crystal & system & functional & isotropic hyperfine parameter a for ¹⁷O [MHz] & A_dip(¹⁷O) (A∥ = A_iso + 2A_dip) [MHz] & N↑ − N↓ in the atom's Voronoi cell [electrons] \\
\hline
α-quartz SiO2 & Ir-for-Si substitution (Ir_Si), charge -2, spin 1/2, about C1 symmetry, nucleus: O with 1 Si at 1.58 Å and 1 Ir at 2.05 Å, part of the defect, 2.05 Å from the atom with the most spin & PBEsol on HSE06 geometries & 0.72 & 0.25 & -0.004 \\